Calculated properties

| Compound | Symmetry | Case | Functional | Remark | Result |
|---|---|---|---|---|---|
| ZrO2 | P42/nmc | Ar_i | r²SCAN | this charge state isn't settled | Q_Bader(Ar), q = -2 -0.20 e |
| near-interface oxygen vacancy in a-Al2O3/a-In3GaZn2O8 | - | 2.6 Å into the amorphous In3GaZn2O8 from interface 1, total charge 0, reaction: the O vacancy + H2 → 2 H on its cations | HISS | one path at one site in one model; the reactants have a lower arrangement; not checked against measurements | energy change from the isolated neutral site and gaseous H2 to the initial state 1.22 eV |
| C–H bond scission of adsorbed CH to C* and H* on W(110) | - | - | RPBE//rev-vdW-DF2 | not checked against measurements | energy change of the surface reaction, each species adsorbed on its own 0.25 eV |
| atomic Zn adlayer on Ru(0001) | - | periodic surface cell of 1.02 square nanometres | harmonic free energies on r2SCAN+rVV10//rev-vdW-DF2 | not checked against measurements; rough, and ignores reactions; a lower bound, as no denser layer was counted | equilibrium coverage (200 °C, under 10 Pa of Zn) 15.7 per nm²; equilibrium coverage (300 °C, under 10 Pa of Zn) 15.7 per nm²; equilibrium coverage (400 °C, under 10 Pa of Zn) 15.7 per nm² |
| Mo(110) (clean surface) | - | ordered monolayer of the thiol C18H38S (R-SH → RS* + ½ H2, R = octadecyl), 4.77 × 10¹⁴ molecules/cm², 1 per cell | r2SCAN+rVV10 on rev-vdW-DF2 geometries | this kind of calculation missed its lab check; such changes were mostly too negative | work function change upon coating -2.02 eV |
| gas-phase dissociative ionization e⁻ + GeCl4(py) → GeCl3(py) + Cl⁺ + 2 e⁻ | - | py: pyridine | ωB97M-V//ωB97X-D3(BJ) | not checked against measurements | 0 K thermochemical limit for the reaction 16.30 eV |
| beta-Si3N4 | - | Ta_i, global-minimum configuration found for each charge state | r²SCAN | the supercell may bias an open shell's anisotropy; not checked against measurements | biaxial strain coefficient of the formation energy ((001) plane, tensile strain positive) in charge state +1, Fermi energy at the valence-band maximum -40 meV/%; dE_f/dε for uniaxial stress ∥ [100] (ε > 0 in tension, q = +1, EF = E_VBM, min. over orientations) -64 meV/%; max. dE_f/dε over orientations (uniaxial stress ∥ [100], tensile ε > 0, q = +1, EF = E_VBM) 19 meV/% |
| reaction Al(CH3)2(Cp)* → Al(CH3)(Cp)* + CH3* on Al-terminated θ-CuAl2(001) | - | - | harmonic transition-state theory on r2SCAN+rVV10//rev-vdW-DF2 | the same calculation in rev-vdW-DF2 missed its lab check on barriers; a bond is so stretched that an adsorbate may be little more than its pieces | 300 °C reverse rate constant per site at unit coverages, log10(k/s⁻¹) 9.7 |
| β-Ga2O3 | C2/m | P_Ga, 4i site, CN = 4 (O), d_avg = 1.85 Å, optimal growth limit for incorporation, with μ_P − μ_P(elemental) = -0.64 eV and μ_Ga − μ_Ga(elemental) = -0.41 eV | r2SCAN with HSE06 band edges + a hydrogenic model with r2SCAN's band mass | not checked against measurements | defect formation energy of the +1 charge state for EF at the valence band edge -1.63 eV; defect formation energy of the 0 charge state for EF at the valence band edge 2.53 eV |
| B2H6 on Ir(111) bearing a (2×2) quarter layer of O at fcc sites | - | adsorbed without dissociation, 0.98/nm² | r2SCAN+rVV10 | at best metastable, as a reacted form is lower in r2SCAN+rVV10 | shortest non-bonded adsorbate H to surface Ir distance 2.61 Å; maximum adsorption-induced B–H bond length change 0.012 Å |
| first transition state in the aqueous cleavage of the Si-O bond of Si(OSiH3)2(CH3)-OSiH3 (a cluster model of a low-k organosilicate) by water (helped by F⁻) | - | 3 further explicit waters, etchant at 1 mol/L, associative path; at this point: Si-O forms | ωB97M-V/SMD//B3LYP-D4 | - | Si-O Wiberg bond order (bond to the leaving group) 0.70; net atomic charge of the silicon centre from intrinsic atomic orbitals 1.77 e; partial charge on the leaving oxygen from intrinsic atomic orbital analysis -1.01 e; Si-O WBO (bond being formed) 0.25 |
| O-site F dopant in amorphous InGaZnO (In/Ga/Zn = 5/1/6) | - | on a threefold O site with Zn (1.90, 1.93 Å) and In (2.09 Å) neighbors in the defect-free host, Fermi energy at the conduction band edge, with respect to ½F2 and ½O2 | DD-PBE0 | a learned potential made the glass; not checked against measurements; one site in one model; includes a lasting rearrangement of the glass | defect formation energy E^f[X^q] for q = +1 -1.18 eV |
| regular Al-O bond near the interface of Al2O3 on GaN(0001) | - | 1.6 Å into the amorphous Al2O3 from interface 1, the Ga face, (0001), of GaN against Al2O3, total charge 0, reaction: among the atoms of Al-O + HF, a step that breaks O-Al, Al-O and O-Al and forms Ga-O, O-Al, O-Al, O-Al, Al-O and Al-F | r2SCAN+rVV10 + transition-state theory with a kT/h prefactor | one path at one site in one model; a more direct path may be much lower; not checked against measurements | log10 of the forward rate per second (at 125 °C) 0.9; log10 of the forward rate per second (at 400 °C) 6.0; log10 of the reverse rate per second (at 125 °C) -1.9; log10 of the reverse rate per second (at 400 °C) 4.4 |
| InGaZnO4 | P2/m | Va_O-Ga_Zn associate, cation-ordered structure, O site coordinated by 3 In + 1 Zn (mean distance 2.12 Å), total magnetic moment 0 μB for q = +3 and 1 μB for q = +2 | DD-r2SCAN + one-dimensional multiphonon theory with HSE06 coupling | one charge is never the lowest (negative U); the pair isn't bound at some charges; from an extrapolated curve; near or past the s-wave limit, so it only shows fast capture; such values missed their lab check badly, and real capture can be far faster | σn(T = 300 K) for direct multiphonon capture of an electron at a defect of charge +3 1.2e-11 cm² |
| Σ3 [1-10] tilt ATGB in fcc Cu with (552) and (112) terminating planes | - | - | GGA-PBEsol | not checked against measurements | separation work 3.45 J/m^2 |
| H/Si(001)-(2×1) with rebonded SB-type steps | - | reaction H(g) + H* → H2(g) (abstraction by a radical) at a surface Si atom that is rebonded to a step, 4.73 nm² simulation cell | HSE06-D3(BJ)//r2SCAN+rVV10 | not checked against measurements | reaction energy with both reactants and products at infinite separation -1.08 eV; reaction energy excluding product desorption (separated reactants to adsorbed products) -1.12 eV; E_des of the gaseous product 0.04 eV |
| TiN(111) with θ(O) = 1 at the next N sites and θ(H) = 1/3 on top of the O | - | butanethiol adsorbed, 0.93 nm² periodic slab model | rev-vdW-DF2//r2SCAN+rVV10 | not checked against measurements | molecular adsorption energy (negative if bound) -0.79 eV |
| Rh(CH2CHCH2)3* → Rh(CH2CHCH2)2(CH2CHCH)* + H* on Rh(111) precovered with 5.7 NH/nm² | - | periodic surface cell of 1.57 square nanometres | RPBE//rev-vdW-DF2 | the barrier may be too low, as DFT didn't follow the whole path; DFT didn't follow the whole path; the reactant is unbound in this method, so this means little | activation energy from the adsorbed reactant 2.15 eV |
| Si0.5Ge0.5(100)-(2×1), with one H on each dimer atom | - | surface Ge atom (bonded to H and 2 Ge, and to Al of the adsorbate; 0.2 Å above the adsorbate-free surface's top heavy atom) beside reacted AlEt3 (split into C4H10Al (on Ge) and C2H5 (on Si)), coverage 0.82 per nm² | r2SCAN ΔSCF on r2SCAN+rVV10 geometries | its lab check passed, but had no case like this; one random arrangement of the alloy; a 3p hole stands in for the 3d one; other products may be lower | Ge 3d5/2 XPS binding energy referred to the vacuum level of the surface before adsorption and calibrated to a single measured peak 33.51 eV; Ge 3d5/2 binding energy shift relative to the substrate peak -0.13 eV; initial-state term of ΔEB(Ge 3d5/2) relative to the substrate line -0.34 eV; Ge 3d5/2 final-state shift vs. the substrate line 0.21 eV |
| 2H-MoS2 | P63/mmc | interstitial Ta | r2SCAN+rVV10 | the spin is unsure; a lower state may be missing | unpaired electron count at charge +3 2; unpaired electron count at charge +2 3; unpaired electron count at charge 0 1; local magnetic moment on the Ta atom in charge state +3, within its PAW sphere 1.12 μ_B; local magnetic moment on the Ta atom in charge state +2, within its PAW sphere 1.53 μ_B |
| gaseous Fe(PF3)2 | - | name: bis(trifluorophosphine)iron | ωB97M-V//ωB97X-D3(BJ) | - | lowest-energy spin multiplicity 3 |
| pair of neutral Be and Hg atoms in vacuum | - | lowest potential curve found, separated-atom asymptote set to zero | scalar-relativistic LDA | not checked against measurements | potential energy of interaction with the atoms 0.45 Å apart 719.5 eV; potential energy of interaction with the atoms 0.5 Å apart 531.1 eV; potential energy of interaction with the atoms 0.6 Å apart 307.5 eV; potential energy of interaction with the atoms 0.7 Å apart 187.4 eV; potential energy of interaction with the atoms 0.8 Å apart 116.0 eV; potential energy of interaction with the atoms 0.9 Å apart 72.50 eV |
| dissociative attachment process e + CH3Cl → H⁻ + CH2Cl in the gas phase | - | - | B2GP-PLYP-D3(BJ)//ωB97X-D3(BJ) | not checked against measurements | 0 K thermochemical limit for the reaction 3.61 eV |
| Cu interstitial defect in hydrogenated amorphous silicon nitride with excess Si (SiN:H, 13 at.% H) | - | q = +1, EF = Eg/2 above the VBM, average of the lowest-energy sites of all cells | DD-PBE0 on r2SCAN geometries | not checked against measurements; the glass is a bond-switching model | solution energy (atomic Cu reference) -1.76 eV |
| amorphous In2O3 | - | O atom (bonded to 4 In; 3.39 Å from the defect) at interstitial H (charge -1; as a hydroxyl; nearest metals In at 2.3 Å, In at 2.6 Å, In at 2.7 Å, In at 2.8 Å and In at 3.0 Å) | LAK on r2SCAN geometries | such values missed their lab check; a learned potential made the glass; it may ionize in a larger cell; metals trap two of the electrons, and in HSE06 such forms are almost never as stable as charge +1; includes a lasting rearrangement of the glass; the sign means little, as η is near 1 | ¹⁷O quadrupolar coupling constant C_Q -1.95 MHz |
| short-circuited metal-ferroelectric-metal capacitor of P4mm BaTiO3(001) with RuO2-terminated SrRuO3(001) as the metal | - | 17 cation planes thick, ending in BaO, cubic perovskite SrRuO3 strained to fit the film, abrupt single-domain model, with Pb in place of all the outermost cations at its top interface, polarized toward the top interface, planes counted from the interface that the polarization points away from | r2SCAN+rVV10 | not checked against measurements | out-of-plane polar displacement of cations relative to anions in cation layer 1 0.04 Å; out-of-plane polar displacement of cations relative to anions in cation layer 2 0.08 Å; out-of-plane polar displacement of cations relative to anions in cation layer 3 0.08 Å; out-of-plane polar displacement of cations relative to anions in cation layer 4 0.09 Å; out-of-plane polar displacement of cations relative to anions in cation layer 5 0.07 Å; out-of-plane polar displacement of cations relative to anions in cation layer 6 0.09 Å |
| gaseous AsOBr⁻ | - | doublet, anion of: bromooxoarsenic | ωB97X-D3(BJ) | - | harmonic frequency 1 of 3 (lowest to highest) 158 1/cm; harmonic frequency 2 of 3 (lowest to highest) 229 1/cm; harmonic frequency 3 of 3 (lowest to highest) 943 1/cm |
| pair of neutral Ca and La atoms in vacuum | - | lowest potential curve found, separated-atom asymptote set to zero | scalar-relativistic CCSD(T) | not checked against measurements | potential energy of interaction with the atoms 0.4 Å apart 3479.4 eV; potential energy of interaction with the atoms 0.45 Å apart 2541.3 eV; potential energy of interaction with the atoms 0.5 Å apart 1882.9 eV; potential energy of interaction with the atoms 0.6 Å apart 1048.9 eV; potential energy of interaction with the atoms 0.7 Å apart 626.7 eV; potential energy of interaction with the atoms 0.8 Å apart 401.4 eV |
| low-density amorphous SiO2 with a single Al interstitial | - | total charge +1, sample mean over the set of cells | r²SCAN | the glass is a bond-switching model | Bader charge on the aluminum (Al) atom before migration 2.60 e; total magnetic moment in the initial state of migration 0 μ_B; d_min(Al–X), X = any atom, migration initial state 1.69 Å; distortion energy of the amorphous matrix in the initial state of migration 9.75 eV |
| ZrO2 (polar orthorhombic Pca2₁) doped with B on 12.5% of the cation sublattice and charge-balanced by vacancies on 3.12% of O sites | - | zero stress, single Zr28B4O62 SQS, lowest-energy unconstrained switching path found, 32 f.u. reversed | r2SCAN+rVV10 | not checked against measurements; the polar phase is strongly distorted; the saddle is unconfirmed | activation barrier for ferroelectric switching 55.8 meV per formula unit |
| wurtzite AlN co-doped with Mg (16.7% of cation sites) and Zr (16.7% of cation sites) | - | (0001) film, +3% biaxial strain, one Al32Mg8Zr8N48 SQS | r2SCAN+rVV10 | - | (Z*11 + Z*22)/2 of Al, mean, with axis 3 along c 2.63 e; mean c-axis Born effective charge of Al 2.82 e; (Z*11 + Z*22)/2 of Mg, mean, with axis 3 along c 1.84 e; mean c-axis Born effective charge of Mg 2.08 e; (Z*11 + Z*22)/2 of Zr, mean, with axis 3 along c 3.82 e; mean c-axis Born effective charge of Zr 4.43 e |
| amorphous In-Ga-Zn oxide (In:Ga:Zn = 3:1:1) | - | In atom (neighbours O at 2.12, 2.13, 2.19, 2.22 and 2.26 Å; nearest metal Ga at 2.98 Å; 2.14 Å from the defect) at an O vacancy (charge +1; the missing O was bonded to 3 In; nearest metals In at 2.1 Å, In at 2.1 Å, In at 2.1 Å, Ga at 3.5 Å and In at 3.8 Å) | HSE06 on r2SCAN geometries | a learned potential made the glass; this form is never the stable one in HSE06 | Ns↑ − Ns↓ in the atom's PAW sphere 0.028 electrons; np↑ − np↓ within the atomic PAW sphere 0.023 electrons; d-orbital spin population in the atom's PAW sphere 0.006 electrons |